{"compound": "Sc2HfInC", "space_group": "P4/mmm", "system": "+1.5% uniaxial strain along [110], other dimensions held", "method": "TASK", "electronic DOS in a window of about ±0.2 eV centered on the Fermi energy [states/eV per atom]": 0.364}
{"compound": "LaCoGa5", "space_group": "P4/mmm", "method": "DFT-PBEsol", "elastic stiffness constant C33 [GPa]": 171.4, "elastic stiffness constant C44 [GPa]": 52.08, "Poisson's ratio (Hill)": 0.239, "polycrystalline longitudinal elastic wave velocity vl [km/s]": 4.777, "vt (polycrystal) [km/s]": 2.799, "Debye characteristic temperature from elastic data [K]": 352.3}
{"compound": "tetragonal Ca2CrMgO6", "space_group": "I4/m", "method": "DFT (LDA)", "me* [m₀]": 1.00}
{"compound": "delafossite copper indium oxide", "system": "uniaxial strain ε = -0.5% along [0001]", "method": "DFT (r2SCAN)", "avg. transverse strain εT [%]": 0.176}
{"compound": "trigonal AlAs4Ga2In", "space_group": "P3m1", "method": "DFT (r2SCAN)", "calculated minimum direct energy gap [eV]": 0.714}
{"compound": "Nb5Mo3", "space_group": "P4/mmm", "method": "r²SCAN+SOC", "cell volume per atom [Å³/atom]": 17.0}
{"compound": "tetragonal Li2O4SbTl", "space_group": "I-42m", "method": "DFT (r2SCAN)", "me* [m₀]": 0.98}
{"compound": "tetragonal AsF5K2", "space_group": "I4mm", "method": "hybrid DFT (HSE06)", "D_calc [g/cm^3]": 2.882, "mean nearest-neighbour (NN) spacing [angstrom]": 2.126, "unit-cell parameter a [angstrom]": 6.197, "cell length c [angstrom]": 7.447, "average distance from the K site to its 10 nearest neighbors [angstrom]": 2.931}
{"compound": "rhombohedral Br6In2KY", "space_group": "R3", "method": "HISS+SOC", "calculated minimum direct energy gap [eV]": 4.566}
{"compound": "BaZn2P2", "space_group": "P-3m1", "method": "HSE06@PBE", "calculated minimum direct energy gap [eV]": 1.630}
{"compound": "orthorhombic Cu2Se2SiTe2Zn", "space_group": "Fmm2", "method": "HISS", "cell volume per atom [Å³/atom]": 23.9}
{"compound": "Sr2ZnTe2F2", "space_group": "P-4m2", "system": "+3.6% biaxial strain in the (100) plane, other dimensions held", "method": "hybrid DFT (HSE06)", "calculated minimum direct energy gap [eV]": 2.197}